{"compound": "OsK₂COBr₅(011)", "space_group": "Pnma", "system": "O termination above KBr", "method": "r2SCAN+rVV10", "computed forbidden gap width at the crystal surface [eV]": 0.98}
{"compound": "IrLa₂SrO₆(010)", "space_group": "P2₁/c", "system": "O termination above O and LaO", "method": "r²SCAN", "computed forbidden gap width at the crystal surface [eV]": 0.36}
{"compound": "Ag₂CaF₄(241)", "space_group": "Cmmm", "system": "2 F termination above CaAg₂", "method": "r²SCAN", "computed forbidden gap width at the crystal surface [eV]": 1.44}
{"compound": "Ba3LaIrO6", "space_group": "R-3c", "system": "(01-12) surface, ending in half a plane of BaLa over O", "method": "r²SCAN", "remark": "The ionisation energy lies outside the usual range, so it may be wrong", "computed forbidden gap width at the crystal surface [eV]": 0.18}